Calculated properties

LiLuN4O12 (I-4), (101) surface | r2SCAN meta-GGA (remark: may be polar) | surface energy 0.1 J/m²
Cu2GaInS4 (I-42m), (001) surface | r2SCAN meta-GGA (remark: may be polar) | surface energy 1.3 J/m²
Ag2CF6MnO2 (C2/m), (201) surface | r2SCAN meta-GGA | surface energy 0.3 J/m²
ScSn2SbS6 (P-1), (001) surface | r2SCAN+rVV10 | surface energy 0.1 J/m²